Simulation summary

| Compound | Symmetry | Functional | Result |
|---|---|---|---|
| NbTiLaGe2 | I-4m2, tetragonal | DFT-r2SCAN | electric field gradient Vzz at Ge 9.52 ×10²¹ V/m²; asymmetry parameter of the electric field gradient at Ge 0.09; magnitude of the Ge quadrupole coupling constant 45.1 MHz; highest ν_NQR(Ge) 7.52 MHz |
| Pt12Fe3W | P4/mmm, tetragonal | DFT-r2SCAN | electric field gradient Vzz at W 3.33 ×10²¹ V/m²; asymmetry parameter of the electric field gradient at W 0.16 |
| PbTlLiI4 | P21/m, monoclinic | r²SCAN+rVV10 | electric field gradient Vzz at Li -0.014 ×10²¹ V/m²; asymmetry parameter of the electric field gradient at Li 0.16; magnitude of the Li quadrupole coupling constant 0.013 MHz; highest ν_NQR(Li) 0.007 MHz; electric field gradient Vzz at Tl -8.26 ×10²¹ V/m²; asymmetry parameter of the electric field gradient at Tl 0.97 |
| ReLaSrN4 | P21/m, monoclinic | DFT-r2SCAN | electric field gradient Vzz at Sr -6.03 ×10²¹ V/m²; asymmetry parameter of the electric field gradient at Sr 0.06; magnitude of the Sr quadrupole coupling constant 44.5 MHz; highest ν_NQR(Sr) 7.41 MHz; electric field gradient Vzz at La -12.6 ×10²¹ V/m²; asymmetry parameter of the electric field gradient at La 0.99 |
| Sr2Ag5Al3 | Ibam | DFT-r2SCAN | electric field gradient Vzz at Sr 1.73 ×10²¹ V/m²; asymmetry parameter of the electric field gradient at Sr 0.46; magnitude of the Sr quadrupole coupling constant 12.7 MHz; highest ν_NQR(Sr) 2.09 MHz |
| Nb3RuIr2 | Cmmm | DFT-r2SCAN | electric field gradient Vzz at Ru 6.01 ×10²¹ V/m²; asymmetry parameter of the electric field gradient at Ru 0.02; magnitude of the Ru quadrupole coupling constant 66.9 MHz; highest ν_NQR(Ru) 20.1 MHz |
| Li4MnTaO6 | C2 | r²SCAN+U | electric field gradient Vzz at Mn 5.92 ×10²¹ V/m²; asymmetry parameter of the electric field gradient at Mn 0.11; magnitude of the Mn quadrupole coupling constant 47.2 MHz; highest ν_NQR(Mn) 14.1 MHz; electric field gradient Vzz at Ta -14.7 ×10²¹ V/m²; asymmetry parameter of the electric field gradient at Ta 0.11 |
| Pt9CrNb2 | P4/mmm, tetragonal | DFT-r2SCAN | electric field gradient Vzz at Nb -0.19 ×10²¹ V/m²; asymmetry parameter of the electric field gradient at Nb 0.00; magnitude of the Nb quadrupole coupling constant 1.44 MHz; highest ν_NQR(Nb) 0.240 MHz; electric field gradient Vzz at Cr -2.14 ×10²¹ V/m²; asymmetry parameter of the electric field gradient at Cr 0.00 |